formula	system	functional	remark	result
reaction Pt(MeCp)* + H* → Pt* + MeCpH* on Pt(111)	MeCpH: 1-methylcyclopentadiene	RPBE//rev-vdW-DF2	-	transition-state energy relative to the separately adsorbed reactants 1.96 eV
O2 precursor or reactant on a fluorinated monoclinic ZrO2(-111) surface with 18.0 fluorine atoms per nm²	non-dissociative adsorption, θ = 0.75 nm⁻²	HSE06-D3//r2SCAN+rVV10	not checked against measurements; the surface is metastable, as it has a lower form	adsorption energy (negative if bound) -0.12 eV
Ga-Zn-O in the amorphous phase (Ga:Zn at. ratio 1:1)	hydroxyl's O at interstitial H (charge -1; with two electrons trapped on metals)	r2SCAN	such values missed their lab check; a learned potential made the glass; some sites may ionize in a larger cell; most sites include a lasting rearrangement of the glass; most sites are probably less stable than at charge +1	unsigned ¹⁷O QCC (C_Q), avg. of 8 sites 6.13 MHz; lowest absolute value of C_Q(¹⁷O) across 8 sites 4.49 MHz; upper end of the range of ¹⁷O C_Q magnitudes across 8 sites 7.00 MHz; site-to-site variation in the absolute ¹⁷O quadrupole coupling constant C_Q (1σ, 8 sites) 0.97 MHz
thermal ALD of CoSi2 on Si-terminated CoSi2(111) from Co(acac)2, then Si2H6	doses: 10 Pa for 2 s then 100 Pa for 10 s, with 5 s purges, acac: acetylacetonate	a mean-field microkinetic model on RPBE//rev-vdW-DF2 (worse than guessing on published processes)	this model missed its lab check; growth from the precursor alone may be false; the model has no sink for the precursor's carbon, so any that stays limits growth; saturation is unsure, as dense layers rebuild the surface; no growth of CoSi2; that may be false, as this functional puts deposition too far uphill	net Co gain per ALD cycle at a substrate temperature of 100 °C 0.00 atoms/nm²; net Si gain per ALD cycle at a substrate temperature of 100 °C 0.00 atoms/nm²; net Co gain per ALD cycle at a substrate temperature of 200 °C 0.00 atoms/nm²; net Si gain per ALD cycle at a substrate temperature of 200 °C 0.00 atoms/nm²; net Co gain per ALD cycle at a substrate temperature of 300 °C 0.00 atoms/nm²; net Si gain per ALD cycle at a substrate temperature of 300 °C 0.00 atoms/nm²
aqueous cleavage of the Si-O bond of Si(OH)-O at a corner of the prism Si6O9, on the edge between its two triangles, whose other corners bear H (a cluster model of SiO2) by OH⁻	associative pathway, 3 additional explicit waters, etchant concentration 1 mol/L	ωB97M-V/SMD//B3LYP-D4	this method missed its lab check	electronic complexation energy (reactant complex minus separated reactants) -101.2 kJ mol⁻¹; electronic energy of the first transition state (Si–O bond formation with hydrogen transfer) with respect to the isolated reactants -38.3 kJ mol⁻¹; electronic energy of the intermediate adduct with respect to the isolated reactants -96.0 kJ mol⁻¹; E_el(TS2, Si–O cleavage) − E_el(separated reactants) -53.3 kJ mol⁻¹; ΔE_elec of the product complex vs. separated reactants -109.1 kJ mol⁻¹
otherwise H-covered Ge(001)-2×1, with its top layer of Si	band of the bend of SiH bonded to two Ge (mixed with the bend of H bonded to two Si; the lower in wavenumber of 2 such; one mode per cell) at the reacting site after the step Cl* + H* → HCl(g) (with both atoms from the first of two neighbouring top atoms that aren't dimerised (SiH-Cl and SiH-H); each site atom also has an outer H), cell covering 2.6 square nanometres	r2SCAN+rVV10	the product may have lower forms	proportion of the band due to the named motion 55 %
magnesium oxide (MgO)	vacancy–vacancy defect pair (V_O–V_Mg), ground-state configuration in each charge state	HSE06	the supercell may bias an open shell's anisotropy; not checked against measurements	change in defect formation energy at -1.5% volumetric strain under hydrostatic deformation, charge state -1, Fermi level at the VBM 49 meV; change in defect formation energy at +1.5% volumetric strain under hydrostatic deformation, charge state -1, Fermi level at the VBM -58 meV; ΔE_f at -2% biaxial strain in the (001) plane, lowest-energy defect orientation, q = -1, E_F = E_VBM -34 meV; ΔE_f at +2% biaxial strain in the (001) plane, lowest-energy defect orientation, q = -1, E_F = E_VBM -229 meV; strain-induced shift in formation energy for the lowest-energy defect orientation, uniaxial stress along [110], -1% strain, q = -1, E_F = E_VBM -22 meV; strain-induced shift in formation energy for the lowest-energy defect orientation, uniaxial stress along [110], +1% strain, q = -1, E_F = E_VBM -89 meV
In-Zn-O in the amorphous phase (In:Zn at. ratio 1:2)	Zn atom (bonded to 4 O; 3.73 Å from the defect) at an O vacancy holding one H (charge -1; as H on metal; the missing O was bonded to 1 In and 2 Zn; nearest metals Zn at 1.8 Å, Zn at 2.0 Å, In at 2.2 Å, In at 3.2 Å and Zn at 3.3 Å)	LAK on r2SCAN geometries	such values missed their lab check; a learned potential made the glass; it may ionize in a larger cell; metals trap two of the electrons, and in HSE06 such forms are almost never as stable as charge +1	⁶⁷Zn quadrupole coupling C_Q (eQV_zz/h) 31.4 MHz